{"compound": "gaseous SnMe3(OCH2CF3)", "system": "name: trimethyl(2,2,2-trifluoroethoxo)tin", "method": "ωB97X-D3(BJ)", "Sn-C distance (center to ligand) [Å]": 2.120, "Sn-O distance [Å]": 2.000, "smallest C-Sn-C angle [degrees]": 113, "largest C-Sn-C angle [degrees]": 115, "smallest C-Sn-O angle [degrees]": 101, "largest C-Sn-O angle [degrees]": 107}
{"compound": "amorphous InGaZnO4 with 6.9 OH per nm²", "system": "surface O atom (bonded to Ga and In, and to Al of the adsorbate; 1.2 Å below the adsorbate-free surface's top heavy atom) beside the adsorbed product of the step O-H* + AlMe3 → O-AlMe2* + CH4, coverage 0.86 per nm²", "method": "HSE06 ΔSCF on r²SCAN+rVV10 geometries", "remark": "its lab check passed, but had no case like this; one small patch, and a learned potential made the glass; the surface is metastable, as it has a lower form; the product may have lower forms", "core-level O 1s binding energy (from the vacuum level of the adsorbate-free surface, calibrated to one measured line) [eV]": 535.31, "core-level O 1s binding-energy shift (relative to the substrate's own line) [eV]": 0.77}
{"compound": "bare NiSi(010), in the setting Pnma, whose b is the shortest axis", "system": "Cl atom (bonded to B, and to Si of the surface) of intact adsorbed BCl3, coverage 0.89 per nm²", "method": "r²SCAN ΔSCF on r²SCAN+rVV10 geometries", "remark": "not checked against measurements; the thin slab distorts; the surface is metastable, as it has a lower form; at best metastable, as a reacted form is lower", "core-level Cl 2p3/2 binding-energy shift (relative to Cl bonded to B in gaseous BCl3, after adding the adsorbate-free surface's work function) [eV]": -2.71, "initial-state part of the Cl 2p3/2 shift (relative to Cl bonded to B in gaseous BCl3, after adding the adsorbate-free surface's work function) [eV]": 0.40, "final-state (screening) part of the Cl 2p3/2 shift (relative to Cl bonded to B in gaseous BCl3, after adding the adsorbate-free surface's work function) [eV]": -3.11}
{"compound": "TiN", "space_group": "No. 225", "system": "type-B close-packed step edge with a triangular microfacet on the N-terminated (111) face, unreconstructed, one layer high, from the vicinal (332) surface with terraces 13.8 Å wide, lowest-energy edge termination in PBEsol at midway chemical potentials, whose least coordinated atom is N with 3 neighbours, with 0.67 fewer N atoms per period than the crystal and its terraces would have", "method": "LDA on rescaled PBEsol geometries", "remark": "such dipoles came out smaller than the few measured ones", "step dipole moment per period (positive if it lowers the work function) [D]": 1.546}
{"compound": "Si", "system": "Te_Si–Au_Si complex, net spin 2 μB at charge +1 and 1 μB at charge 0", "method": "HISS", "remark": "the spin is unsure; such values missed their lab check", "vertical emission energy if radiative (electron capture at charge +1) [eV]": 0.62, "vertical photoionization energy (electron release from charge 0) [eV]": 0.97, "vertical emission energy if radiative (hole capture at charge 0) [eV]": 0.45, "vertical photoionization energy (hole release from charge +1) [eV]": 0.80}
{"compound": "HCN* → CH* + N* on Ru(0001) precovered with 5.9 N/nm²", "system": "1.02 nm² cell", "method": "harmonic transition-state theory on optB88-vdW//rev-vdW-DF2", "remark": "the same calculation in rev-vdW-DF2 missed its lab check on clean surfaces' barriers; the barrier may be too high, as the path starts above the reactants' lowest state", "log10 of the forward rate constant in s⁻¹ (200 °C)": 0.0, "log10 of the forward rate constant in s⁻¹ (300 °C)": 2.2, "log10 of the forward rate constant in s⁻¹ (400 °C)": 3.8, "log10 of the backward rate constant in s⁻¹ (300 °C, per site at unit coverages)": -0.1}
{"compound": "model 2 of an O vacancy with added 2 H near the a-SiO2/a-InGaZnO4 interface", "system": "0.5 Å into the amorphous SiO2 from interface 2", "method": "HSE06", "remark": "one site in one model; shallow levels aren't counted; the passivant doesn't stay bonded at the defect; includes a wider rearrangement of the stack", "stable charge with the Fermi level at the VBM of amorphous InGaZnO4 [e]": 4, "stable charge with the Fermi level at the CBM of amorphous InGaZnO4 [e]": 2}
{"compound": "dissociative electron attachment to gas-phase RuCl2(CO)3 yielding RuCl(CO)3⁻ + Cl", "method": "ωB97M-V//ωB97X-D3(BJ)", "remark": "not checked against measurements", "thermochemical threshold energy at 0 K [eV]": 0.33}
{"compound": "bare Cu(111)", "system": "AlCl3 adsorbed on a full inhibitor layer of butanethiol (bound by BuSH → C4H9S* + ½ H2; 6.1 per nm²), less one molecule per cell,, 1.48 nm² cell, gas at 10 Pa", "method": "transition-state theory on rev-vdW-DF2//r²SCAN+rVV10", "remark": "not checked against measurements; the adsorbed precursor has a lower state, perhaps behind a barrier; with estimated vibrations", "log10 of the equilibrium fractional coverage by the intact molecule, ignoring reactions (250 °C)": -8.3}
{"compound": "amorphous SiO2 surface with Si-CH3 species at an areal density of 4.1 nm⁻²", "system": "C atom (bonded to 3 H and Al; one of 2 alike) of intact adsorbed AlMe2Cl, coverage 0.69 per nm²", "method": "r²SCAN+rVV10", "remark": "one small patch, and a learned potential made the glass", "shortest bond length C-H [Å]": 1.09, "longest bond length C-H [Å]": 1.10, "bond length C-Al [Å]": 1.95, "height above the adsorbate-free surface's top heavy atom [Å]": 0.7}
{"compound": "rock-salt MgO with 2 Be for Mg in 16 formula units", "system": "one quasi-random cell, (001) film at +2% biaxial strain, space group P1, pseudocubic axes a ≤ b", "method": "LDA", "remark": "the same calculation in PBEsol on the r2SCAN+rVV10 structure missed its lab check", "optical permittivity along a": 3.17, "optical permittivity along b": 3.18, "optical permittivity along c": 3.12}
{"compound": "hydroxylated α-Al2O3(0001), with 15.3 bridging OH per nm²", "system": "C atom (in C3H8HfN; bonded to 2 H, N and C) of the adsorbed product of the step O-H* + (O)2Hf(NEtMe)2* → (O)3Hf(NEtMe)* + HNEtMe (earlier: Hf(NEtMe)4 binds at O-H and loses NEtMe as HNEtMe, then the grafted group loses NEtMe as HNEtMe to another O-H), coverage 0.73 per nm²", "method": "HSE06 ΔSCF on r²SCAN+rVV10 geometries", "remark": "not checked against measurements; the product may have lower forms", "core-level C 1s binding-energy shift (relative to C bonded to 2 H, N and C in gaseous Hf(NEtMe)4) [eV]": -1.00}
{"compound": "adsorbed Cu cluster of size n = 6 on Ti(0001)", "system": "unreacted with the surface", "method": "PBEsol", "remark": "the same calculation in r2SCAN+rVV10 missed its lab check; the program warned about an electronic state; the slab's magnetism may be an artefact", "energy of the heaped or upright form less the flat-lying form [eV]": 1.33}
{"compound": "freestanding (111)-oriented HfO2 thin film 5 cation layers thick, cut from the ferroelectric orthorhombic Pca2_1 phase", "system": "polar axis c, 1×2 cell, with 3 × (F⁻ added on the positive face and O replaced by F on the negative face) per 90 Å² cell", "method": "r²SCAN+rVV10", "remark": "not checked against measurements", "effective coordination number in cation layer 1 (counted from the polarization's positive face)": 5.9, "effective coordination number in cation layer 2 (counted from the polarization's positive face)": 6.9, "effective coordination number in cation layer 3 (counted from the polarization's positive face)": 6.8, "effective coordination number in cation layer 4 (counted from the polarization's positive face)": 6.7, "effective coordination number in cation layer 5 (counted from the polarization's positive face)": 6.0}
{"compound": "HF-covered GaAs(110) (0.7 HF/nm², initially bare)", "system": "reaction HF(g) → HF(surface, split or whole), 1.35 nm² cell", "method": "RPA@PBEsol//r²SCAN+rVV10", "remark": "r2SCAN+rVV10 missed its lab check on metals", "mean reaction energy (from zero up to this coverage) [eV]": -0.74}
{"compound": "three-step (EtCp)Rh(CO)2/CH3CH2I/H2 thermal ALD process for Rh on Rh(111)", "system": "doses: 10 Pa for 2 s then 100 Pa for 10 s then 100 Pa for 10 s, with 5 s purges", "method": "a mean-field microkinetic model on r²SCAN+rVV10//rev-vdW-DF2 (worse than guessing on published processes)", "remark": "this model missed its lab check; the model has no sink for the precursor's carbon, so any that stays limits growth; the slab's lower magnetic state isn't used; the window has gaps", "lowest temperature of the ALD window (scanned from 50 to 400 °C) [°C]": 150}
{"compound": "amorphous Ta2O5 with 4.7 OH per 100 Å² of surface", "system": "reaction [C2H5O]* + Hf(NMe2)4 → NMe2* + [C2H5O]Hf(NMe2)3 (Hf(NMe2)4 = tetrakis(dimethylamido)hafnium) at a full inhibitor layer of ethanol (bound by EtOH + OH* → C2H5O* + H2O; 4.7 per nm²), 1.27 nm² cell, gas at 10 Pa", "method": "transition-state theory on optB88-vdW//r²SCAN+rVV10", "remark": "not checked against measurements; from a constrained structure, not a true saddle; in the adsorbed product the ligand only bridges to the surface; one patch of a glass that a learned potential made; the products lie above the transition state; the slab has a lower form; with estimated vibrations", "log10 of the reverse rate constant in s⁻¹ (250 °C)": 4.6}
{"compound": "the reaction AlH2(N(CH3)2)* → AlH2* + N(CH3)2* on Mo(110)", "method": "harmonic transition-state theory on rev-vdW-DF2", "remark": "this method missed its lab check on barriers", "log10 of the forward rate constant in s⁻¹ (200 °C)": 8.4, "log10 of the forward rate constant in s⁻¹ (300 °C)": 9.2, "log10 of the forward rate constant in s⁻¹ (400 °C)": 9.9, "log10 of the backward rate constant in s⁻¹ (300 °C, per site at unit coverages)": 7.8, "log10 of the reaction probability per collision from the gas (300 °C)": 0.0}
{"compound": "dissociative electron attachment to gas-phase Rh(O)H yielding RhH⁻ + O", "method": "r²SCAN-D4//ωB97X-D3(BJ)", "remark": "not checked against measurements", "thermochemical threshold energy at 0 K [eV]": 3.25}
{"compound": "LuNiC2", "space_group": "Amm2", "system": "r2SCAN structure, axes a < b < c", "method": "LAK", "remark": "the lattice has imaginary phonons at 295 K in one or more functionals", "product ρλ of resistivity and mean free path (constant mean free path, along a) [×10⁻¹⁶ Ω m²]": 9.85, "product ρλ of resistivity and mean free path (constant mean free path, along b) [×10⁻¹⁶ Ω m²]": 37.2, "product ρλ of resistivity and mean free path (constant mean free path, along c) [×10⁻¹⁶ Ω m²]": 78.8, "product ρλ of resistivity and mean free path (constant mean free path, from the conductivity's mean over directions) [×10⁻¹⁶ Ω m²]": 21.3}
{"compound": "amorphous Si3N4 film surface with NH2 and NH site densities of 4.3 and 4.3 nm⁻², respectively", "system": "(1,3-cyclohexadiene)(p-cymene)ruthenium adsorbed, 1.16 nm² cell", "method": "transition-state theory on r²SCAN+rVV10", "remark": "not checked against measurements; one patch of a glass that a learned potential made; the slab has a lower form", "Arrhenius activation energy of molecular desorption (250 °C) [eV]": 0.92, "log10 of the prefactor of molecular desorption in s⁻¹ (250 °C)": 18.3, "log10 of the rate constant of molecular desorption in s⁻¹ (150 °C)": 7.3, "log10 of the rate constant of molecular desorption in s⁻¹ (250 °C)": 9.5, "log10 of the rate constant of molecular desorption in s⁻¹ (350 °C)": 10.9, "log10 of the rate constant of molecular desorption in s⁻¹ (450 °C)": 11.9}
{"compound": "wurtzite AlN with Zn on 18.8% of the cation sites and compensating vacancies on 6.25% of the N sites", "system": "stress-free, one quasi-random Al39Zn9N45 cell", "method": "r2SCAN", "remark": "the same calculation in r2SCAN+rVV10 missed its lab check", "optical permittivity perpendicular to c": 4.51, "optical permittivity along c": 4.82}
{"compound": "SiGe (F-43m) with Sb on 6.25% of the Ge sites (1.5×10²¹ cm⁻³)", "system": "ordered alloy, periodic array of neutral dopants, at the undoped r2SCAN lattice, no spin-orbit coupling", "method": "LAK on r²SCAN geometries", "remark": "not checked against measurements", "band velocity relative to the undoped band's (corrected for the array's band folding, at the Fermi surface)": 1, "spectral weight kept by the unfolded band (at the Fermi surface) [%]": 96, "share of the band on Sb (at the Fermi surface) [%]": 8.5, "share of the band on the replaced atom before doping (at the Fermi surface) [%]": 3.3}
{"compound": "AlMeCl2 adsorbed on bare Ir(111)", "system": "coverage 0.98 per nm², intact", "method": "r²SCAN+rVV10", "net Bader charge on the adsorbate [e]": 0.61, "work function change on adsorption [eV]": -0.03}
{"compound": "Si2Cl6 adsorbed on the hydroxylated (10-10) surface of wurtzite ZnO carrying 3.0 terminal OH, 3.0 bridging OH and 3.0 H2O per nm²", "system": "coverage 0.75 per nm², intact", "method": "RPBE-D3//r²SCAN+rVV10", "remark": "not checked against measurements; at best metastable, as a reacted form is lower in r2SCAN+rVV10; a bond of the surface opens", "adsorption energy (negative if bound) [eV]": -0.92}
{"compound": "hydroxylated m-ZrO2(-111) slab carrying 4.5 bridging OH per nm²", "system": "reaction C4H10O3P* + H2O → BuPO3H2 + OH* at a full inhibitor layer of butylphosphonic acid (bound by BuPO3H2 + OH* → PC4H10O3* + H2O; 4.5 per nm²), 1.33 nm² cell", "method": "r²SCAN+rVV10", "remark": "this method missed its lab check on layers' densities and losses; a higher saddle may lie on the way; the reference surface relaxed to a lower form", "activation barrier (from the adsorbed state) [eV]": 0.75, "transition-state energy (relative to the separated reactants) [eV]": 0.33}
{"compound": "bixbyite In2O3", "space_group": "Ia-3", "system": "Mg on In's site next to a vacancy of O, in its lowest form at each charge", "method": "HSEsol", "remark": "not checked against measurements", "relaxation volume (charge +2, Fermi level at the valence band top) [Å³]": -1.3, "relaxation volume (charge +2, Fermi level at the conduction band bottom) [Å³]": 9.8}
{"compound": "stack of monoclinic HfO2(010) between Mo(110) electrodes", "system": "interface 2", "method": "PBEsol", "remark": "one small model of the interface; the same calculation in HSE06 failed its lab check", "electron barrier from the Fermi level to the oxide's CBM [eV]": 0.90}
{"compound": "gaseous SiH(OEt)2", "system": "name: diethoxohydridosilicon", "method": "ωB97M-V//ωB97X-D3(BJ)", "Si 3p share of the extra electron's orbital in the relaxed anion [%]": 54, "Si 3s share of the extra electron's orbital in the relaxed anion [%]": 23, "O 2p share of the extra electron's orbital in the relaxed anion [%]": 9, "H 1s share of the extra electron's orbital in the relaxed anion [%]": 9, "root-mean-square radius of the extra electron's orbital in the relaxed anion [Å]": 1.8}
{"compound": "Cd dissolved interstitially in amorphous silicon nitride SiN:H with 20% H", "system": "charge +1, Fermi level at mid-gap, mean over cells' lowest sites", "method": "PBEsol on r²SCAN geometries", "remark": "not checked against measurements; the glass is a bond-switching model; the guest binds to a flaw of the glass in some cells", "solution energy (against bulk Cd) [eV]": 2.06, "solution energy (against a free Cd atom) [eV]": 0.87}
{"compound": "the reaction SiCl3F* → SiCl2F* + Cl* on Si-terminated CoSi2(111)", "method": "rev-vdW-DF2", "remark": "not checked against measurements", "reaction energy (each species adsorbed separately) [eV]": -0.80}
{"compound": "an interstitial O2 molecule in amorphous Ga-Zn oxide (Ga:Zn = 1:1)", "system": "at a site beside a void where it rests at charge 0 as a triplet O2 molecule, with O bonded to no metal, and O bonded to Zn at 2.39 Å", "method": "DD-PBE0", "remark": "a learned potential made the glass; not checked against measurements, and a related check on crystals missed; one site in one model", "effective correlation energy U [eV]": -0.28}